First-principles data

LaNiGe3 (Fmm2) by MACE-MPA-0 (machine-learned potential) -> atomic volume 19.2 Å^3/atom
MgZn5 (P-6m2) by MACE-MPA-0 (machine-learned potential) -> atomic volume 16.3 Å^3/atom
Sr2CdMoO6 (I4/m) by SevenNet-0 (machine-learned potential) -> atomic volume 14.1 Å^3/atom
Hf2TiSnC4 (P3m1) by PBEsol -> atomic volume 14.9 Å^3/atom